Simulation summary

r²SCAN predicts that Ti2Rh2In (P4/mbm, no. 127) has a volume of 16 Å³ per atom.
r²SCAN gives FeAu2 (I4/mmm) a volume of 16 Å³ per atom.
r²SCAN gives RbPrBeF6 (P21/m, no. 11) a volume of 15 Å³ per atom.
r²SCAN predicts that BaIrSn2 (Cmcm, no. 63) has a volume of 27 Å³ per atom.
r²SCAN gives YPd4Cu2Ga (R-3m) a volume of 15 Å³ per atom.
r²SCAN+U+rVV10 predicts that Cs3Cr2Br7 (I4/mmm, no. 139) has a volume of 33 Å³ per atom.
r²SCAN gives Sc4MnAl3 (Pmmm) a volume of 19 Å³ per atom.
r²SCAN gives LaAg2In3 (C2/m, no. 12) a volume of 24 Å³ per atom.
r²SCAN gives CaIrZnAl (Amm2, no. 38) a volume of 20 Å³ per atom.
r²SCAN+U predicts that SrCeInBr6 (P-31c, no. 163) has a volume of 40 Å³ per atom.
r²SCAN gives Ti3Pd2In3 (P-62m, no. 189) a volume of 18 Å³ per atom.
r²SCAN predicts that LaIr2GeSi (I4mm, no. 107) has a volume of 18 Å³ per atom.